Simulation summary

Calculations on P(O) (site 6 of 8) in GaO8V3 (space group P1) (on 1 of 24 sublattice sites) with hybrid DFT (HSE06) yield a net spin moment of the cell of 5 μB.
With TPSS, we obtain for a neutral U vacancy in UV2 (space group Fd-3m) (24-atom cell) (remark: doubtful: the average over energy may be far from the value at the Fermi level itself, and can even change the other way) a density of states within about 0.4 eV of the Fermi level of 1.940 states/eV per atom.
With r2SCAN0, we obtain for Au2BiK4P (space group Amm2) a theoretical band gap of 2.3 eV.
With DFT (PBEsol), we obtain for the (110) Ag2Ba3Mg surface (space group P4/mmm) (t_film = 8.6 Å) a work function of 2.5 eV.
Experimentally, bulk AuSn (B8_1, P63/mmc) has a band gap of 0 eV (a metal, no gap). Calculations on the (110) AuSn surface (space group Pm-3m) (t_film = 12.3 Å) with DFT-LDA yield a theoretical band gap of 0.0 eV.
Calculations on a sheet of HfPt3S8 (space group C2/m) (1 layer) with DFT (r2SCAN) yield a hole mass (harmonic mean over directions) of 1.093 m_e.
Calculations on the (001) Ca4LaSe5 surface (space group I4/mmm) (t_film = 14.8 Å) with hybrid DFT (HSE06) yield a work function of 2.4 eV.
Calculations on Mn2FeCoN4 (space group I-4) with r2SCAN-L yield a density of states within about 0.4 eV of the Fermi level of 0.772 states/eV per atom.